Calculated properties

Q: What does HSE give for a Pd2AsTe(001) slab (space group P2_1/c) (film 8.6 angstroms in thickness)?
A: The calculated energy band gap is 0.00 eV.

Q: What does HSE12 give for HfNb2Pd15Si3 (space group Cmmm) (remark: doubtful: it includes the strain energy of another functional's geometry)?
A: The excess enthalpy over a mechanical mixture of P4/mmm NbPd5Si and P4/mmm HfPd5Si is 2.618 meV per atom.

Task: estimate the HSE result for the (110) surface of Ta3In (space group P4/mmm) (7.2 Å film).
Answer: vacuum work function 4.73 eV

Q: What does LDA give for L21 ZrCo2Al?
A: The density of states within about 0.4 eV of the Fermi energy is 0.725 states/eV per atom, the spin polarization near the Fermi level is 15.28 % and the maximum local spin moment is 0.443 μB.

Task: estimate the r²SCAN result for Sc at the Zr position in Zr3O (space group P6_322) (sublattice concentration 1/18).
Answer: substitution energy E_sub -0.14 eV

Task: estimate the r²SCAN result for the (100) surface of U2Fe2Sn (space group P4/mbm) (7.2 Å film) (remark: doubtful).
Answer: density of states within about 0.2 eV of the Fermi energy 1.050 states/eV per atom, spin polarization near the Fermi level 32.51 % and maximum local spin moment 2.435 μB

Task: estimate the HISS result for a Cs2ThI6(0001) slab (space group P-3m1) (film 6.8 angstroms in thickness).
Answer: CBM depth below vacuum 2.39 eV

Task: estimate the GGA-PBEsol result for a SrSiO3(010) slab (space group Pna2_1) (film 22.5 angstroms in thickness).
Answer: surface energy per unit area 0.59 J/m²